Calculated properties

At the r2SCAN+rVV10 level, a free-standing (010) slab of monoclinic (P21/c) ZrO2 with 6 cation layers (27 Å² surface cell, 1 O swapped for NH on each of the top and bottom faces) (remark: not checked against measurements) shows an effective coordination number in cation layer 1 from the surface, averaged over both faces of 5.4, an effective coordination number in cation layer 2 from the surface, averaged over both faces of 6.5 and an effective coordination number in cation layer 3 from the surface, averaged over both faces of 6.6.

At the r2SCAN+rVV10 level, an isolated slab with 6 metal-atom layers built from bulk antipolar Pbca Hf0.5Zr0.5O2 in the (001) orientation (+3% equibiaxial strain, adsorbate-free, plane-by-plane Hf/Zr alternation, hkl relative to a 10.0 × 5.2 × 5.1 Å cell) (remark: not checked against measurements) shows an effective coordination number in cation layer 1 from the surface, averaged over both faces of 4.7, an effective coordination number in cation layer 2 from the surface, averaged over both faces of 6.6 and an effective coordination number in cation layer 3 from the surface, averaged over both faces of 6.8.

According to r2SCAN+rVV10, a t-HfO2 (101) slab in vacuum (P42/nmc, 5 cation layers) (Miller indices referred to a 3.6 × 3.6 × 5.2 Å cell, under +1.5% biaxial strain, clean surfaces) (remark: not checked against measurements; it may have no barrier to the lower form; only metastable) has an effective coordination number in cation layer 1 from the surface, averaged over both faces of 5.6, an effective coordination number in cation layer 2 from the surface, averaged over both faces of 6.6 and an effective coordination number in cation layer 3 from the surface, averaged over both faces of 6.6.